Simulation summary

Calculations on BiMgKBr6 [P312, trigonal] with HSE06 yield a wavenumber of the lowest-lying optical phonon at the Brillouin zone centre (negative if imaginary) of 29.38 1/cm.

Calculations on SrCa2LaNi [P4/mmm] (-1.5% biaxial strain in the (100) plane) with SevenNet-l3i5 (machine-learned potential) yield an average volume per atom of 36.0 A^3/atom.

Calculations on epsilon-bismuth oxide (+3% biaxial strain in the (100) plane, other dimensions held) with r2SCAN yield a strain energy Es of 10.14 meV atom⁻¹ and a mean in-plane stress σ∥ (positive = tensile) of 2.760 GPa.

Calculations on Ba2In2O5 (barium indate) [Ima2, orthorhombic] (+2% biaxial strain in the (001) plane, other dimensions held) with r2SCAN yield an average nearest-neighbor distance of 2.242 Å, a d_min(In–first shell) of 2.067 Å and a longest In bond length in the first coordination shell of 2.377 Å.

Experimentally, GaTe (C2/m) has a band gap of 1.69 eV (298 K). With WC, we obtain for monoclinic GaTe [C2/m] a calculated smallest direct gap of 0.930 eV.

Calculations on ordered Ta2.5Nb0.5C2 [P4/m, tetragonal] with LDA yield a calculated band-gap energy of 0.00 eV.

Calculations on MgCd3S2Se2 [R3m] (-1% biaxial strain in the (0001) plane) with r2SCAN (remark: without LO-TO splitting) yield a highest Γ-point phonon frequency of 312 1/cm.

With PBEsol, we obtain for AcSr2NaTe2Se2 [P2/m, monoclinic] a calculated band-gap energy of 1.22 eV.

Calculations on ordered CsYS1.5Te0.5 [P3m1, trigonal] with r2SCAN yield a CBM effective mass of 0.51 m_e.

With EAM (force field), we obtain for Ag3Pt [Pm-3m, cubic] (+1% uniaxial strain along [001]) a wavenumber of the lowest-lying optical phonon at the Brillouin zone centre (negative if imaginary) of 98.94 1/cm.

Calculations on orthorhombic indium monosulfide [Pnnm, orthorhombic] with PBEsol yield an elastic-constant Debye temperature TD of 226.1 K.

Calculations on ZrHfCSi [Pmn21, orthorhombic] with PBEsol yield an elastic-constant Debye temperature TD of 315.1 K.